According to r2SCAN on r2SCAN+rVV10 geometries, a free-standing (001) film of 6 cation layers cut from polar orthorhombic (Pca21) HfO2 (polar axis c, 1×2 cell, with 2 × (OH⁻ added on the positive face and H⁺ added on the negative face), doped with 1 Nb for Hf and 1 N for O per 52 Å² cell, dopants in the outermost cation layer at the polarization's negative face) (remark: the same calculation in r2SCAN+rVV10 missed its lab check) has a segregation energy from the film's middle (negative if favorable) of -1.218 eV per Nb.